Computed values

tetragonal LaMgPdSn2 (I-4m2, #119) was studied in r²SCAN, where its density equals 6.98 g/cm³.
monoclinic La6Co2Ru (C2/m, #12) was studied in r²SCAN, where its density equals 6.67 g/cm³.
monoclinic BiCoF5 (C2/c, #15) was studied in r²SCAN+U, where its density equals 5.51 g/cm³.
Sr2Ag2F7 (C2/m) was studied in r²SCAN, where its density equals 3.83 g/cm³.
orthorhombic Sn2SbSe4 (Fdd2, #43) was studied in r²SCAN+rVV10, where its density equals 5.70 g/cm³.
Within r²SCAN, orthorhombic Ti5VIr4 (Pmma, #51) is found to have a density of 11.7 g/cm³.
tetragonal La2Pt3AlGe4 (P-4m2, #115) was studied in r²SCAN, where its density equals 10 g/cm³.
Within r²SCAN+rVV10, hexagonal UHBr2 (P6_3/mmc, #194) is found to have a density of 6.91 g/cm³.
tetragonal La6Co13Bi (I4/mcm, #140) was studied in r²SCAN, where its density equals 7.84 g/cm³.
Within r²SCAN+rVV10, hexagonal Sr2CuZn2Sb3 (P6_3/mmc, #194) is found to have a density of 5.79 g/cm³.
Within r²SCAN+rVV10, tetragonal Ba2Rh3PdBi4 (P-4m2, #115) is found to have a density of 10.1 g/cm³.
tetragonal Ti5PdIn4 (P4/mmm, #123) was studied in r²SCAN, where its density equals 7.29 g/cm³.
tetragonal Ba2CuGa4Ge3 (P-4m2, #115) was studied in r²SCAN, where its density equals 6.26 g/cm³.
Within r²SCAN+U, trigonal Ba3YFe2O8 (P-3m1, #164) is found to have a density of 5.32 g/cm³.
Within r²SCAN, tetragonal Ir (P4_2/mnm, #136) is found to have a density of 22.1 g/cm³. Measurements on Ir (Fm-3m) find a density of 22.5 g/cm³ (given as specific gravity).
Within r²SCAN+rVV10, BaHfSe3 (C2/c) (remark: elastically unstable) is found to have a density of 6.50 g/cm³.